Relaxed structures from a DFT study of these cases:
- bulk wurtzite AlN; stress-free
- bulk tetragonal WSi2; stress-free
- a shorted capacitor of wurtzite AlN (0001) between WSi2(110) electrodes; 8 cation planes thick, tetragonal WSi2 strained to fit the film, abrupt single-domain model

They can include metastable forms, forms that only their symmetry keeps from distorting, and reference structures, such as a clean host or a free molecule. Many lattices were held, and may come from another functional. Learned potentials proposed many of the starting structures, and made any amorphous part.

A periodic stack of film and electrode (72 Al, 71 N, 40 Si and 20 W atoms), relaxed in r2SCAN+rVV10 with its third lattice vector free:
203
Lattice="9.302 0 0 -4.651 8.0558 0 -0.3192 0.4672 31.664" pbc="T T T"
Al 7.649 2.654 0.045
Al -4.64 8.043 0.014
N 0.022 5.356 1.743
N 4.671 2.649 1.78
N -3.066 5.377 1.791
N -1.529 8.044 1.837
N -1.522 2.688 1.89
N 1.562 2.687 1.853
N 3.148 5.355 1.856
N 1.555 8.039 1.875
N -4.63 8.061 1.896
Al 4.666 0.888 2.444
Al 0.023 3.591 2.436
Al 3.144 3.566 2.418
Al 6.2 3.587 2.403
Al -1.524 6.248 2.409
Al 1.58 6.238 2.412
Al 4.691 6.261 2.432
Al 1.571 0.887 2.451
Al 7.766 0.881 2.458
N 1.579 0.889 4.335
N 4.67 0.887 4.331
N 7.769 0.887 4.342
N 0.026 3.581 4.322
N 3.13 3.564 4.314
N 6.214 3.576 4.304
N 1.57 6.246 4.31
N -1.519 6.251 4.306
N 4.682 6.256 4.326
Al -1.533 2.683 4.91
Al 1.578 2.681 4.919
Al 4.675 2.676 4.922
Al -3.074 5.361 4.915
Al 0.025 5.363 4.926
Al 3.128 5.357 4.908
Al -4.627 8.047 4.92
Al -1.526 8.042 4.921
Al 1.569 8.039 4.916
N -1.528 2.68 6.803
N 1.574 2.678 6.81
N 4.676 2.676 6.81
N -3.074 5.361 6.805
N 0.024 5.362 6.812
N 3.124 5.36 6.803
N -4.627 8.047 6.811
N -1.527 8.043 6.81
N 1.572 8.042 6.807
Al 1.575 0.886 7.404
Al 4.676 0.884 7.403
Al 7.773 0.887 7.399
Al 0.022 3.57 7.404
Al 3.125 3.571 7.404
Al 6.226 3.573 7.403
Al -1.527 6.255 7.408
Al 1.576 6.255 7.406
Al 4.676 6.255 7.401
N 1.575 0.886 9.295
N 4.675 0.886 9.293
N 7.773 0.888 9.292
N 0.022 3.571 9.295
N 3.126 3.571 9.295
N 6.226 3.572 9.292
N -1.528 6.256 9.296
N 1.574 6.257 9.296
N 4.676 6.254 9.294
Al -1.529 2.677 9.893
Al 1.574 2.677 9.888
Al 4.678 2.676 9.89
Al -3.075 5.358 9.894
Al 0.022 5.362 9.89
Al 3.125 5.362 9.89
Al -4.629 8.047 9.884
Al -1.525 8.046 9.891
Al 1.573 8.048 9.891
N -1.532 2.679 11.784
N 1.571 2.677 11.781
N 4.68 2.677 11.78
N -3.075 5.356 11.785
N 0.02 5.362 11.779
N 3.121 5.362 11.781
N -4.632 8.047 11.776
N -1.524 8.046 11.783
N 1.57 8.05 11.784
Al 1.573 0.883 12.365
Al 4.673 0.892 12.388
Al 7.772 0.89 12.377
Al 0.017 3.574 12.377
Al 3.129 3.568 12.369
Al 6.223 3.57 12.403
Al -1.528 6.255 12.385
Al 1.567 6.258 12.374
Al 4.677 6.255 12.367
N 1.572 0.876 14.253
N 4.671 0.895 14.282
N 7.773 0.892 14.268
N 0.017 3.576 14.266
N 3.131 3.564 14.253
N 6.223 3.57 14.308
N -1.528 6.254 14.278
N 1.562 6.258 14.265
N 4.679 6.253 14.253
Al 1.574 2.674 14.822
Al 3.123 5.356 14.825
Al -4.634 8.04 14.829
Al -1.519 2.676 14.898
Al 4.665 2.679 14.919
Al -3.079 5.369 14.894
Al 0.016 5.359 14.877
Al -1.527 8.046 14.864
Al 1.571 8.051 14.862
N 1.571 2.65 16.692
N 3.121 5.356 16.691
N -4.633 8.033 16.731
N 1.577 8.046 16.746
N -1.493 2.668 16.804
N 4.651 2.681 16.832
N -3.083 5.393 16.795
N 0.018 5.356 16.789
N -1.543 8.048 16.762
Al 1.548 0.886 17.297
Al 1.594 6.241 17.337
Al 4.68 0.858 17.431
Al 7.781 0.86 17.384
Al 0.09 3.562 17.407
Al 3.055 3.6 17.404
Al -1.512 6.273 17.434
Al 4.627 6.253 17.35
Al 6.239 3.579 17.453
Si 6.49 1.223 19.798
Si 4.251 5.157 19.803
Si 1.901 6.539 19.809
Si 1.919 1.195 19.88
Si -0.413 2.503 19.905
Si 4.243 2.494 19.88
Si -0.474 5.2 19.923
Si -2.699 6.478 19.943
W 4.257 7.897 19.887
W 1.897 3.839 19.964
W -0.447 7.867 20.014
W 6.56 3.839 20.094
Si 3.067 0.485 22.131
Si 7.733 0.48 22.06
Si 3.069 3.173 22.094
Si 0.742 4.519 22.116
Si 5.381 4.517 22.138
W 3.071 5.869 22.094
Si -3.921 7.214 22.098
Si 0.739 7.206 22.101
W 0.753 1.824 22.157
W 5.397 1.812 22.164
Si -1.562 3.158 22.158
W -1.579 5.86 22.205
W 1.917 3.851 24.343
Si 1.902 6.53 24.349
W 4.222 7.867 24.349
Si 1.902 1.167 24.399
Si 6.569 1.167 24.359
Si -0.414 2.485 24.414
Si 4.235 2.485 24.372
W 6.571 3.844 24.379
Si -0.421 5.187 24.4
Si 4.215 5.199 24.364
Si -2.747 6.53 24.372
W -0.428 7.865 24.38
W 5.375 1.847 26.525
W 3.059 5.852 26.51
W 0.754 1.813 26.553
Si 3.033 3.151 26.6
Si 0.772 4.435 26.596
Si 5.432 4.505 26.576
W -1.58 5.846 26.592
Si -3.908 7.219 26.609
Si 3.048 0.484 26.713
Si 7.717 0.493 26.691
Si -1.57 3.122 26.748
Si 0.756 7.321 26.67
Si -0.066 5.519 28.549
Si 4.237 5.125 28.625
Si 4.294 2.534 28.669
W 2.029 3.928 28.8
W 6.473 3.865 28.819
W 4.214 7.644 28.755
Si -2.683 6.569 28.906
W -0.557 7.968 28.914
Si 1.031 1.574 29.314
Si 1.783 6.817 29.254
Si 7.528 1.605 29.413
Si -0.376 3.783 29.95
N 4.344 1.244 30.906
N -1.834 6.796 30.858
N 2.798 4.046 31.035
N 4.365 6.8 31.048
N 1.261 1.355 31.129
N 5.91 4.047 31.067
N 1.355 6.73 31.071
N 7.398 1.347 31.212
Al 4.357 3.108 31.488
Al -3.405 5.849 31.521
Al -0.285 5.89 31.48
Al 2.892 5.813 31.622
Al -1.849 8.517 31.618
Al 1.354 3.128 31.653
Al 1.213 8.497 31.66
